{"formula": "SrPdGe₃", "sg": "I4mm", "case": "r2SCAN structure", "xc": "LAK", "⟨vF⟩ [×10⁵ m/s]": 8.86}
{"formula": "LaAlSi₂", "sg": "P3̄m1", "case": "r2SCAN structure", "xc": "PBEsol + Boltzmann transport with a constant mean free path", "remark": "the same calculation in r2SCAN missed its lab check; so anisotropic that a polycrystal's value can lie far from the mean", "Hall carrier concentration nH at 295 K (from the magnitude of the mean RH) [×10²² cm⁻³]": 0.543, "carrier Hall mobility normalised to a mean free path of 1 nm at 295 K [cm²/(V s)]": 4.83}
{"formula": "β-Si₃N₄", "sg": "P6₃/m", "case": "interstitial hydrogen adjacent to titanium at the silicon position (Hᵢ–Ti_Si), charge 0, spin 1/2, about Cs symmetry, nucleus: Si with 4 N at 1.67 to 1.74 Å, 3.2 Å from the atom with the most spin", "xc": "r2SCAN on HSE06 geometries", "net spin within the atom's Voronoi cell [electrons]": 0.008}
{"formula": "ZnInGaO₄", "sg": "R3m", "case": "ordered model, averaged over directions", "xc": "HSE06 (partly with r2SCAN force constants) + Boltzmann transport (3- and 4-phonon and isotope scattering)", "remark": "not checked against measurements; the real, disordered material conducts heat much less well", "lattice contribution to the thermal conductivity at 200 K [W/m-K]": 44.9, "lattice contribution to the thermal conductivity at 300 K [W/m-K]": 25.4, "lattice contribution to the thermal conductivity at 400 K [W/m-K]": 17.7, "lattice contribution to the thermal conductivity at 600 K [W/m-K]": 11.0}
{"formula": "F-atom loss on electron ionization of gaseous RuF₂ (products: RuF⁺ + F + 2 e⁻)", "xc": "PBE0-D3(BJ)//ωB97X-D3(BJ)", "remark": "not checked against measurements", "Eth (thermochemical, 0 K) [eV]": 13.36}
{"formula": "ZnMe2 adsorbed on amorphous SiO2 with 4.1 OH per nm²", "case": "coverage 0.69 per nm², intact", "xc": "rev-vdW-DF2//r2SCAN+rVV10", "remark": "the same calculation in r2SCAN+rVV10 missed its lab check; one small patch, and a learned potential made the glass; the surface is metastable, as it has a lower form", "adsorption energy, negative when adsorption is favourable [eV]": -0.54}
{"formula": "K–Xe pair (neutral atoms, isolated)", "case": "lowest electronic state found, relative to the separate atoms", "xc": "scalar-relativistic CCSD(T)", "remark": "not checked against measurements", "interaction energy at a separation of 1.5 Å [eV]": 38.94, "interaction energy at a separation of 1.6 Å [eV]": 29.18, "interaction energy at a separation of 1.8 Å [eV]": 16.36, "interaction energy at a separation of 2 Å [eV]": 9.061, "interaction energy at a separation of 2.2 Å [eV]": 4.938, "interaction energy at a separation of 2.4 Å [eV]": 2.654}
{"formula": "HfCp(NMe2)3 adsorbed on fluorinated monoclinic ZrO2(-111), with 18.0 F per nm²", "case": "coverage 0.75 per nm², intact", "xc": "rev-vdW-DF2//r2SCAN+rVV10", "remark": "not checked against measurements; the surface is metastable, as it has a lower form; a bond of the surface opens", "adsorption energy, negative when adsorption is favourable [eV]": -1.50}
{"formula": "amorphous Ga₂O₃ (a-Ga₂O₃)", "case": "Ga atom (bonded to 4 O; 3.54 Å from the defect) at interstitial H (charge +1; as a hydroxyl; nearest metals Ga at 2.4 Å, Ga at 2.5 Å, Ga at 3.0 Å, Ga at 3.3 Å and Ga at 3.4 Å)", "xc": "LAK on r2SCAN geometries", "remark": "such values missed their lab check; a learned potential made the glass", "gallium-71 quadrupolar coupling C_Q [MHz]": -18.4}
{"formula": "OH-terminated α-Al₂O₃(0001) with a bridging-OH coverage of 15.3 per nm²", "case": "reaction O-AlMe(OiPr)* + H2O → O-Al(OH)(OiPr)* + CH4 (co-reactant's ligand exchange; following O-H* + AlMe2(OiPr) → O-AlMe(OiPr)* + CH4; the grafted Al is bonded to one O and one OH of the surface), 1.37 nm² cell", "xc": "transition-state theory on r2SCAN+rVV10", "remark": "this method missed its lab check on barriers", "log10(k/s⁻¹) from the adsorbed state at 300 °C": 7.0, "log10(k/s⁻¹) from the adsorbed state at 400 °C": 7.8}
{"formula": "near-interface Si dangling bond (back bonds: 2 Si, 1 O) in a HfO₂/SiO₂/Si(001) stack", "case": "0.5 Å into the Si from interface 4, the lower (001) face of Si against SiO2, total charge 0, reaction: Si-H + H2O → Si-OH + H2", "xc": "r2SCAN+rVV10", "remark": "one path at one site in one model; the products have a lower arrangement; not checked against measurements", "ΔE_rxn [eV]": 1.03}
{"formula": "TiN(111) with a mixed O/OH termination (O:OH = 2:1) filling all sites of the next N layer", "case": "Cl atom (bonded to Al; accepting an H bond from O; one of 3 alike) of intact adsorbed AlCl3, coverage 1.08 per nm²", "xc": "r2SCAN+rVV10", "remark": "an idealized termination", "d(Cl–Al) [Å]": 2.15, "d(H···A) of the H-bond accepted from O [Å]": 1.99, "height above the topmost non-hydrogen atom of the adsorbate-free surface [Å]": 2.7}
{"formula": "amorphous In-Ga-Zn-O (In:Ga:Zn = 1:3:2)", "case": "metal with a share of the trapped electrons at an O vacancy (charge 0)", "xc": "r2SCAN", "remark": "such values missed their lab check; a learned potential made the glass", "maximum magnitude of C_Q(⁷¹Ga) over 23 such Ga sites [MHz]": 28.9, "std. dev. (1σ) of abs(C_Q) for ⁷¹Ga over 23 sites where the atom is Ga [MHz]": 6.4}
{"formula": "interstitial C atom close to the interface between SiO₂ and 4H-SiC(11̄00)", "case": "1.1 Å into the amorphous SiO2 from interface 1, bonded to 1 C + 1 O at charge +2, bonded to 1 O + 2 Si at charge -2", "xc": "HSE06", "remark": "one site in one model; includes a wider rearrangement of the stack; the defect moves or rebonds away from this site; this method missed its lab check", "position of the +2/+1 charge transition level relative to the valence-band maximum of 4H-SiC [eV]": 1.14, "depth of the +2/+1 charge transition level below the conduction band edge of 4H-SiC [eV]": 1.99, "+2/+1 trap level above the valence band edge of amorphous SiO₂ [eV]": 3.32, "(+2/+1) charge transition level below the CBM of amorphous SiO₂ [eV]": 4.15}
{"formula": "bare Ru(0001) surface", "case": "ordered monolayer of the alkyne C14H26 (R-C≡CH → RCC* + ½ H2, R = dodecyl), 4.54 molecules per nm², 2 per cell", "xc": "rev-vdW-DF2", "remark": "not checked against measurements", "energy of reaction per attached molecule starting from the unfunctionalised substrate and the gas (negative if downhill) [eV]": -3.43, "reaction energy per unit area relative to the uncoated surface and gas-phase molecules (negative = favorable) [eV/nm²]": -15.6, "work function of the surface without the monolayer [eV]": 5.34}
{"formula": "gas-phase dissociative electron attachment e⁻ + Ti(C5Me5)(OMe)2 → Ti(C5Me5)(OMe) + OCH3⁻", "xc": "r2SCAN-D4//ωB97X-D3(BJ)", "remark": "not checked against measurements", "Eth (thermochemical, 0 K) [eV]": 3.06}
{"formula": "gas-phase reaction Rh(EtCp)(CO)2 → Rh(EtCp)(CO) + CO", "xc": "a collision-limit estimate on ωB97M-V//PBE0-D3(BJ)", "remark": "not checked against measurements; a ground state's spin is unsure", "log10 of an upper bound on the high-pressure rate constant in s⁻¹ at 200 °C": -4.7, "log10 of an upper bound on the high-pressure rate constant in s⁻¹ at 300 °C": -0.7, "log10 of an upper bound on the high-pressure rate constant in s⁻¹ at 400 °C": 2.1}
{"formula": "ZnO (P63mc) with Ga on 6.25% of the Zn sites (2.6×10²¹ cm⁻³)", "case": "periodic array of neutral dopants, at the undoped r2SCAN lattice, no spin-orbit coupling", "xc": "r2SCAN", "remark": "the same calculation in HSE06 missed its lab check", "m*_opt ∥ c (undoped host, rigid bands, same n) [m_e]": 0.570, "in-plane (⊥ c) electron optical mass for the rigid-band host at equal carrier concentration [m_e]": 0.592}
{"formula": "Si₃Ge:Al (P-4m2, [Al] = 7.5×10²⁰ cm⁻³, 2.08% of Si sites)", "case": "ordered alloy, periodic array of neutral dopants, site beside 2 Si and 2 Ge, at the undoped r2SCAN lattice, site symmetry mm2, no spin-orbit coupling", "xc": "r2SCAN", "remark": "not checked against measurements; another form is close in energy, and other methods may prefer it", "number of free holes contributed by each dopant atom": 1}
{"formula": "4H-SiC(0001) with 1 ML of H (one atop each surface Si)", "case": "reaction Si-H* + MoOCl4 → Si-Cl* + MoHOCl3, 0.98 nm² cell", "xc": "HSE06-D3(BJ)//r2SCAN+rVV10 with a ωB97M-V cluster correction", "remark": "not checked against measurements; on the hexagonally stacked one of this polytype's two terraces", "final-state energy with products adsorbed, relative to reactants at infinite separation [eV]": -1.25, "overall energy change of reaction from isolated reactants to isolated products [eV]": -0.72, "desorption energy E_des of the gas-phase product [eV]": 0.53}
{"formula": "Ge", "sg": "Fd3̄m", "case": "in shear on (001) along [110], other stresses relaxed", "xc": "RPBE", "remark": "not checked against measurements", "critical engineering shear strain at the stress peak [%]": 24.5}
{"formula": "gaseous VOBr⁻", "case": "quartet, anion of: bromooxovanadium", "xc": "ωB97X-D3(BJ)", "Hirshfeld partial charge on vanadium [e]": -0.04, "Hirshfeld partial charge on oxygen [e]": -0.53, "Hirshfeld partial charge on bromine [e]": -0.43, "unpaired spin population on vanadium from Hirshfeld analysis": 3.04, "unpaired spin population on oxygen from Hirshfeld analysis": -0.09, "unpaired spin population on bromine from Hirshfeld analysis": 0.05}
{"formula": "gaseous GeH3(OMe)", "case": "name: methoxygermane", "xc": "PBE0-D3(BJ)//ωB97X-D3(BJ)", "remark": "not checked against measurements", "vertical ionization potential [eV]": 9.95, "first adiabatic ionization energy [eV]": 9.40}
{"formula": "HfO₂", "sg": "Pca2₁", "case": "interstitial hydrogen adjacent to silicon at the hafnium position (Hᵢ–Si_Hf), charge +1, C1 symmetry, atom: the defect's Si, with 6 O and 1 H as neighbours", "xc": "r2SCAN", "Einstein frequency along the stiffest axis (all other atoms fixed) [cm⁻¹]": 514, "Einstein wavenumber along the intermediate principal axis (all other atoms fixed) [cm⁻¹]": 467, "ν̃_E (softest axis, all other atoms fixed) [cm⁻¹]": 433}